First-principles data

When Al adatom overlayer on Ru(10$\bar{1}$1) (surface cell area 0.93 nm²) is calculated with RPBE//rev-vdW-DF2 (remark: not checked against measurements), the adsorbate formation energy averaged over the layer, 1.1 nm⁻², taking Al(s) as the zero of energy for Al is -1.19 eV, the adsorbate formation energy averaged over the layer, 4.3 nm⁻², taking Al(s) as the zero of energy for Al is -1.22 eV, the adsorbate formation energy averaged over the layer, 7.6 nm⁻², taking Al(s) as the zero of energy for Al is -1.22 eV, the adsorbate formation energy averaged over the layer, 9.7 nm⁻², taking Al(s) as the zero of energy for Al is -1.14 eV, the adsorbate formation energy averaged over the layer, 11.9 nm⁻², taking Al(s) as the zero of energy for Al is -1.10 eV and the adsorbate formation energy averaged over the layer, 15.1 nm⁻², taking Al(s) as the zero of energy for Al is -1.02 eV.
We ran harmonic transition-state theory on RPBE//rev-vdW-DF2 on the reaction SiFI* → SiI* + F* on Si-terminated NbSi2(10-12) (remark: a pose with a barely broken bond is lower; the surface itself rearranges) and found that its log10 of the reverse reaction rate per site in s⁻¹ at unit coverages and 300 °C is 5.4.
We ran ωB97X-D3(BJ) on gaseous GeFBr2⁻ (singlet, anion of: dibromofluorogermyl radical) and found that its distance between Ge and F is 1.800 Å, its central atom–ligand distance d(Ge–Br) is 2.469 Å, its θ(Br–Ge–Br) is 98 degrees and its Br–Ge–F angle is 96 degrees.
When a Cl atom (bonded to 3 Mo of the surface) of adsorbed atomic Cl on Mo(110) (clean surface) (adsorbed at an areal density of 0.89/nm²) is calculated with RPBE ΔSCF on r2SCAN+rVV10 geometries (remark: not checked against measurements), the chemical shift of the chlorine 2p3/2 binding energy relative to chlorine bonded to hydrogen in HCl vapour, corrected by adding the work function of the adsorbate-free surface is -3.55 eV.
When Zn-Hf codoped zincblende GaN with 4.17% and 4.17% of the cations replaced, respectively (zero pressure, one Ga$_{44}$Zn$_2$Hf$_2$N$_{48}$ SQS) is calculated with HSE06 on r2SCAN+rVV10 geometries (remark: not checked against measurements), the valence band edge relative to the wurtzite VBM, with levels aligned at the anions is 0.37 eV and the CBM offset from the wurtzite phase with alignment at the anions is -0.20 eV.
We ran ωB97M-V//ωB97X-D3(BJ) on the gas-phase dissociation SiCl2(OH)2⁺ → SiCl2(OH) + OH⁺ (remark: not checked against measurements) and found that its ΔE$_{diss}$(0 K) is 7.67 eV.
We ran ωB97M-V/SMD//B3LYP-D4 on Ge-O bond breaking by HCl(aq) in GeO$_2$ modeled as a Ge(OH)$_3$-OGeH$_3$ cluster (3 extra explicit H2O, [preassociated etchant] = 1 M, associative mechanism) (remark: this method missed its lab check; the change with temperature is unreliable) and found that its activation free energy at 80 °C (largest rise from the reactants or any earlier minimum) is 35.7 kJ/mol and its base-10 logarithm of the per-bond Eyring rate in s⁻¹ at 80 °C and a pre-associated etchant concentration of 1 mol L⁻¹ is 7.6.
When the etch step (*Si)GeCl3 → *SiCl + GeCl2(g) (GeCl2 leaving) on H-Si(111) surface with each top Si atom singly terminated (1.15 nm² surface cell) is calculated with HSE06-D3(BJ)//r2SCAN+rVV10 (remark: r2SCAN+rVV10 missed its lab check on desorption), the net energy change of the reaction ending in isolated products is 0.95 eV and the E$_{des}$ of the gaseous product is 0.47 eV.
When (La, Sb) co-doped anatase TiO$_2$ (1 La_Ti + 1 Sb_Ti in 8 f.u.) (most favorable arrangement found, P1 symmetry, no external stress) is calculated with DFT (LDA) (remark: not checked against measurements), the calculated energy band gap is 2.08 eV.
When w-GaN:Nd with Nd at 16.7% of cation sites (zero pressure, one Ga$_{40}$Nd$_8$N$_{48}$ SQS) is calculated with DFT (LDA) (remark: not checked against measurements), the a-axis lattice constant is 3.275 Å and the c-axis lattice parameter is 5.256 Å.
We ran DFT-r2SCAN on a Zn atom (neighbours O at 1.94, 1.97 and 1.98 Å; H at 1.62 Å; nearest metal Ga at 2.91 Å; 1.62 Å from the defect) at interstitial H (charge -1; as H on metal; nearest metals Zn at 1.6 Å, Ga at 1.7 Å, Zn at 3.0 Å, Zn at 3.2 Å and Ga at 3.3 Å) in amorphous InGaZnO$_4$ (remark: not checked against measurements; a learned potential made the glass; usually not the lowest form at this charge; without the cell's charged background, about 0.2 eV higher per unit of positive charge; with the core hole its sign may differ) and found that its initial-state Zn 1s core-level binding energy shift relative to the Zn average in the defect-free film is 0.33 eV and its initial-state ΔBE(Zn 1s) vs. the same atom without the defect is -0.47 eV.
When O$_{i}$ in monoclinic HfO$_2$ (P2$_1$/c, no. 14) (spin magnetic moments of 1 and 0 μB in charge states -1 and -2, respectively) is calculated with DD-r2SCAN (remark: one charge is never the lowest (negative U)), the transition level ε(1-/2-) measured from the VBM is 2.58 eV and the transition level ε(1-/2-) measured down from the CBM is 4.00 eV.
We ran DFT-r2SCAN on a H$_{i}$-Va$_{As}$ pair in zinc-blende AlAs (F$\bar{4}$3m, no. 216) (charge -2, Cs symmetry, local vibrational mode: the highest of 4, mainly a stretch of Al-H) (remark: rough, as the stretch pulls hard on its neighbours) and found that its harmonic frequency is 1859 cm^-1, its vibrational wavenumber in the harmonic approximation using a cell with 64 sites and a single k point is 1876 cm^-1 and its harmonic LVM frequency ω after D-for-H substitution at the defect is 1327 cm^-1.
When the reaction O-Zr(C5H5)(NMe2)2* + H2O + H2O → O-Zr(C5H5)(NMe2)(OH)* + HNMe2 + H2O (co-reactant's ligand exchange; following O-H* + ZrCp(NMe2)3 → O-Zr(C5H5)(NMe2)2* + HNMe2; the grafted Zr is bonded to one O of the surface) on SiO$_2$(101) surface (α-cristobalite) bearing 4.9 OH/nm² as single silanols (1.63 nm² surface cell) is calculated with r2SCAN+rVV10, the minimum possible magnitude of the imaginary frequency at the saddle point is 294 cm^-1.
When the gas-phase reaction Al(CH3CH(CH3)O)(CH3)2 + Si(NH2)4 → Al(CH3)2(NH2) + Si(NH2)3(OCH(CH3)2) (second reactant: a molecular model of an amino group; surface modeled: silicon nitride) is calculated with ωB97X-D3(BJ), the molar entropy of the transition structure for elementary step 1 of 2 on the singlet PES relative to the separated reactants (298 K, 1 bar) is -224.1 J/(mol K) and the zero-point energy contribution to the transition-state enthalpy relative to the separated reactants (singlet pathway, step 1 of 2) is 11.9 kJ/mol.
When the reaction in water of the OH⁻ anion with the silicon nitride model compound Si(NH$_2$)$_3$-NHSiF$_3$ to break the Si–N bond (with 3 extra explicit water molecules and 1 M etchant, via an associative route) is calculated with PBE0-D3(BJ)/SMD//B3LYP-D4 (remark: this method missed its lab check; ωB97M-V's Si-N barriers are far below those from measured etch rates), the activation free energy at 25 °C (largest rise from the reactants or any earlier minimum) is 67.5 kJ/mol and the log10 of the pseudo-first-order Eyring rate constant per bond in s⁻¹ at 25 °C and 1 mol/L etchant is 1.0.
We ran transition-state theory on rev-vdW-DF2//r2SCAN+rVV10 on bis(tert-butylimido)bis(dimethylamido)molybdenum adsorbed on AlN(0001) with a mixed 3:1 NH$_2$:NH$_3$ termination, one group on every top Al atom (1.00 nm² supercell) (remark: not checked against measurements; crowded by its periodic images; the polar slab has an unscreened field) and found that its activation energy of non-dissociative desorption at 250 °C (Arrhenius) is 0.76 eV, its base-10 logarithm of the rate constant for desorption of the intact molecule in s⁻¹ at 150 °C is 9.7, its base-10 logarithm of the rate constant for desorption of the intact molecule in s⁻¹ at 250 °C is 11.5 and its base-10 logarithm of the rate constant for desorption of the intact molecule in s⁻¹ at 350 °C is 12.7.
We ran r2SCAN on r2SCAN+rVV10 geometries on the reaction Si-O + H2O → Si-OH + H-O of one molecule with one Si-O bond in borophosphosilicate glass with three B and two P to 14 Si (modelled as Si28B6P4O75) (at one 1.64 Å bond picked as typical, with the attacked Si bonded to 4 O, and the leaving O to 2 Si at an angle of 128° to the bond) (remark: not checked against measurements; the glass is a bond-switching model) and found that its encounter complex energy relative to the infinitely separated molecule and glass is -0.34 eV.
We ran DFT-r2SCAN on manganese at the coincidence-lattice interface of copper (111) with the (0001) face of β-phase Si$_3$N$_4$ (substituting on the most open Cu site, one solute atom per 0.50 nm², matched at 9:1 surface cells, rotated by 0°, Si$_3$N$_4$ strained by -0.3% and -0.3%) (remark: not checked against measurements; an idealized interface, with no sites tried inside the Si3N4) and found that its ΔE$_{seg}$ (bulk Cu substitutional reference, negative = exothermic segregation) is -0.06 eV.
When gaseous NHCl2 is calculated with PBE0-D3(BJ), the coordination bond length N-H, central atom to ligand is 1.018 Å, the coordination bond length N-Cl, central atom to ligand is 1.735 Å, the IAO net atomic charge on the central nitrogen atom is -0.47 e and the Bader charge of the central N atom is -0.51 e.
We ran ωB97X-D3(BJ) on the transition state of the gas-phase protolysis CoCp2 + HCl → CoCpCl + CpH (reaction path with spin multiplicity 2) and found that its bond-forming H···C distance is 1.12 Å and its Mayer bond order of the forming H-C bond is 0.82.
We ran r2SCAN-D4//ωB97X-D3(BJ) on the TaF$_3$ + O⁻ channel of DEA to gaseous TaOF$_3$ (remark: not checked against measurements) and found that its minimum energy thermochemically required for the reaction at 0 K is 6.76 eV.
We ran DFT-r2SCAN on an extra Mo atom in amorphous Cu50Ta50 (relaxed from the largest voids, mean over sites) (remark: a learned potential made the glass) and found that its q$_{Bader}$(Mo) at the energy minimum is -0.14 e, its Bader volume of Mo at rest is 16.8 Å3, its local magnetic moment of Mo in the relaxed position is 0.0 Bohr magnetons and its nearest-neighbor distance of Mo in the relaxed structure is 2.48 Å.
We ran ωB97M-V//ωB97X-D3(BJ) on the gas-phase dissociation InMe2(SMe) → InMe(SMe) + CH3 (remark: not checked against measurements) and found that its BDE(0 K) is 2.71 eV.